Simulation summary

| Compound | Symmetry | Case | Method | Remark | Result |
|---|---|---|---|---|---|
| Te2GeO6 | P21/c | Cl substituting for O (site 2 of 3), 1 in 24 | PBE+D3(BJ) | - | net spin moment of the cell 1 μB; largest spin moment on one atom 0.762 μB |
| SnGe2O6 | #15 | vanadium incorporated on the Sn sublattice, site fraction 1/4 | r²SCAN | - | net spin moment of the cell 1 μB |
| SiGe | #156 | neutral vacant Ge site (Va_Ge) (next to 4 Ge), 24-atom simulation cell | r²SCAN+rVV10 | doubtful | net spin moment of the cell 0.220 μB; largest spin moment on one atom 0.105 μB |
| B1 CsI | - | neutral vacant Cs site (Va_Cs), 32-atom simulation cell | r²SCAN | - | net spin moment of the cell 1 μB; largest spin moment on one atom 0.082 μB |
| zinc-blende ZrC | F-43m | neutral Zr interstitial, 32-atom cell | r²SCAN | - | net spin moment of the cell 3.998 μB; largest spin moment on one atom 0.281 μB |
| Mg2AsI | #156 | neutral vacant Mg site (Va_Mg) (4-fold site), -0.75% biaxial epitaxial strain on (0001) (ordered-phase indexing), 36-atom simulation cell | GGA-PBE | doubtful: the moment doesn't fit the electron count, so bands are partly filled on this k-mesh | net spin moment of the cell 0.997 μB; largest spin moment on one atom 0.306 μB |
| ZnMgO2 | #166 | neutral vacant Mg site (Va_Mg), +2.4% biaxial strain in the (0001) plane (cubic {111}), 28-atom supercell | r²SCAN | - | net spin moment of the cell 2 μB; largest spin moment on one atom 0.171 μB |
| SnMgNa2 | #194 | neutral vacant Mg site (Va_Mg), +1.5% biaxial strain in the (0001) plane, 32-atom supercell | revPBE | doubtful | net spin moment of the cell 0.017 μB |